Calculations on CdLi₂SiSe₄ [#82] with PBE+D4 yield a volume of 23.9 A^3/atom.